Simulation summary

Q: What does rSCAN give for LaIr2Ge (I41/amd)?
A: The density of electronic states g(E) within roughly 0.4 eV on either side of the Fermi level is 0.381 states/eV per atom.

Task: estimate the rVV10 result for a neutral Se vacancy in NbW3S6Se2 (P-6m2) (36-atom cell).
Answer: density of electronic states g(E) within roughly 0.4 eV on either side of the Fermi level 0.232 states/eV per atom